{"formula": "methyl-terminated amorphous SiO2 with residual OH (2.8 Si-CH3 and 1.4 OH per nm²), a model of SiOCH", "case": "reaction OctPO3H2 → C8H18O3P* + H* (by O-H scission, opening one of the surface's Si-O bonds; OctPO3H2 = octylphosphonic acid), 2.90 nm² surface unit cell, gas-phase pressure of 10 Pa", "xc": "transition-state theory on rev-vdW-DF2//r2SCAN+rVV10", "remark": "this method missed its lab check on sticking probabilities; one patch of a glass that a learned potential made; the product can fall back, so it assumes a further step that takes 1 s; the slab may have a lower form; with estimated vibrations", "base-10 logarithm of the per-site net rate in s⁻¹ at 150 °C, assuming no competing reactions": -16.6, "base-10 logarithm of the per-site net rate in s⁻¹ at 250 °C, assuming no competing reactions": -16.9, "base-10 logarithm of the per-site net rate in s⁻¹ at 350 °C, assuming no competing reactions": -17.1, "base-10 logarithm of the per-site net rate in s⁻¹ at 450 °C, assuming no competing reactions": -17.3}
{"formula": "amorphous Si3N4 surface with 4.3 NH2 nm⁻² and 4.3 NH nm⁻²", "case": "reaction N-H* + MoCl5 → N-MoCl4* + HCl at a full inhibitor layer of hexafluoroacetylacetone (enol) (bound by Hhfac + NH2* → C5HO2F6* + NH3; 1.7 per nm²), 1.16 nm² surface unit cell, gas-phase pressure of 10 Pa", "xc": "transition-state theory on HSE06-D3(BJ)//r2SCAN+rVV10", "remark": "not checked against measurements; its edge-sharing tetrahedra may be unusually reactive; its electronic state is in doubt; one patch of a glass that a learned potential made; the slab has a lower form; with estimated vibrations", "base-10 logarithm of the per-site net rate in s⁻¹ at 250 °C, assuming no competing reactions": -7.2, "base-10 logarithm of the per-site net rate in s⁻¹ at 400 °C, assuming no competing reactions": -5.9, "base-10 logarithm of the per-site net rate in s⁻¹ at 550 °C, assuming no competing reactions": -5.0}
{"formula": "clean Ru(0001) surface", "case": "reaction [C5H14NSi]* + CoCp(CO)2 → C5H5* + [C5H14NSi]Co(CO)2* (CoCp(CO)2 = dicarbonyl(cyclopentadienyl)cobalt) at a full inhibitor layer of (dimethylamino)trimethylsilane (bound by SiMe3(NMe2) → SiC5H14N* + ½ H2; 1.9 per nm²), 1.57 nm² surface unit cell, gas-phase pressure of 10 Pa", "xc": "transition-state theory on r2SCAN+rVV10", "remark": "not checked against measurements; from a constrained structure, not a true saddle; with estimated vibrations", "base-10 logarithm of the per-site net rate in s⁻¹ at 150 °C, assuming no competing reactions": -26.7, "base-10 logarithm of the per-site net rate in s⁻¹ at 250 °C, assuming no competing reactions": -21.9, "base-10 logarithm of the per-site net rate in s⁻¹ at 350 °C, assuming no competing reactions": -18.6}
{"formula": "clean Co(0001) surface", "case": "reaction [C2H5O]* + Hf(NMe2)4 → NMe2* + [C2H5O]Hf(NMe2)3 (Hf(NMe2)4 = tetrakis(dimethylamido)hafnium) at a full inhibitor layer of ethanol (bound by EtOH → C2H5O* + ½ H2; 5.4 per nm²), less one molecule per cell,, 1.47 nm² surface unit cell, gas-phase pressure of 10 Pa", "xc": "transition-state theory on optB88-vdW//r2SCAN+rVV10", "remark": "not checked against measurements; an unconfirmed saddle; the reference layer relaxed to a lower form; with estimated vibrations", "base-10 logarithm of the per-site net rate in s⁻¹ at 150 °C, assuming no competing reactions": -16.4, "base-10 logarithm of the per-site net rate in s⁻¹ at 250 °C, assuming no competing reactions": -14.3, "base-10 logarithm of the per-site net rate in s⁻¹ at 350 °C, assuming no competing reactions": -12.9}
{"formula": "clean W(110) surface", "case": "reaction MoCl5 → MoCl5* (between the inhibitors) at a full inhibitor layer of 1-hexene (bound by BuCHCH2 → C6H11* + ½ H2; 3.4 per nm²), 1.48 nm² surface unit cell, gas-phase pressure of 10 Pa", "xc": "transition-state theory on rev-vdW-DF2//r2SCAN+rVV10", "remark": "not checked against measurements; from a constrained structure, not a true saddle; the adsorbed precursor is ionized, so this holds only at about one per cell; the inhibitors move aside, over an unknown barrier; the top may be a constrained point on the way into the layer; with estimated vibrations", "base-10 logarithm of the per-site net rate in s⁻¹ at 250 °C, assuming no competing reactions": 3.5, "base-10 logarithm of the per-site net rate in s⁻¹ at 400 °C, assuming no competing reactions": 4.1, "base-10 logarithm of the per-site net rate in s⁻¹ at 550 °C, assuming no competing reactions": 3.9}
{"formula": "clean Cu(111) surface", "case": "reaction [C11H19O2]* + HfCp(NMe2)3 → NMe2* + [C11H19O2]Hf(C5H5)(NMe2)2* (HfCp(NMe2)3 = (cyclopentadienyl)tris(dimethylamido)hafnium) at a full inhibitor layer of 2,2,6,6-tetramethyl-3,5-heptanedione (enol) (bound by Hthd → C11H19O2* + ½ H2; 1.3 per nm²), 1.48 nm² surface unit cell, gas-phase pressure of 10 Pa", "xc": "transition-state theory on optB88-vdW//r2SCAN+rVV10", "remark": "not checked against measurements; a product has no bond to the surface, and might desorb; from a constrained structure, not a true saddle; the top may be a constrained point on the way into the layer; with estimated vibrations", "base-10 logarithm of the per-site net rate in s⁻¹ at 150 °C, assuming no competing reactions": -7.3, "base-10 logarithm of the per-site net rate in s⁻¹ at 250 °C, assuming no competing reactions": -6.4, "base-10 logarithm of the per-site net rate in s⁻¹ at 350 °C, assuming no competing reactions": -5.7}
{"formula": "amorphous HfO2 with 6.7×10¹⁴ OH/cm²", "case": "reaction SiH3Me → SiH2Me* + H* (SiH3Me = methylsilane), 1.19 nm² surface unit cell, gas-phase pressure of 10 Pa", "xc": "transition-state theory on r2SCAN+rVV10", "remark": "this method missed its lab check on sticking probabilities; one patch of a glass that a learned potential made; the product can fall back, so it assumes a further step that takes 1 s; the product is barely a minimum; with estimated vibrations", "base-10 logarithm of the per-site net rate in s⁻¹ at 150 °C, assuming no competing reactions": -16.0, "base-10 logarithm of the per-site net rate in s⁻¹ at 250 °C, assuming no competing reactions": -15.6, "base-10 logarithm of the per-site net rate in s⁻¹ at 350 °C, assuming no competing reactions": -15.3, "base-10 logarithm of the per-site net rate in s⁻¹ at 450 °C, assuming no competing reactions": -15.1}
{"formula": "amorphous Al2O3 with 7.2×10¹⁴ OH/cm²", "case": "reaction [CHO2]* + MoO2Cl2 → Cl* + [CHO2]MoO2Cl* at a full inhibitor layer of HCOOH (bound by HCOOH + OH* → CHO2* + H2O; 4.5 per nm²), less one molecule per cell,, 1.11 nm² surface unit cell, gas-phase pressure of 10 Pa", "xc": "transition-state theory on r2SCAN+rVV10", "remark": "not checked against measurements; one patch of a glass that a learned potential made; other bonds change too; the product can fall back, so it assumes a further step that takes 1 s; the slab has a lower form; with estimated vibrations", "base-10 logarithm of the per-site net rate in s⁻¹ at 250 °C, assuming no competing reactions": -9.5, "base-10 logarithm of the per-site net rate in s⁻¹ at 400 °C, assuming no competing reactions": -10.4, "base-10 logarithm of the per-site net rate in s⁻¹ at 550 °C, assuming no competing reactions": -10.9}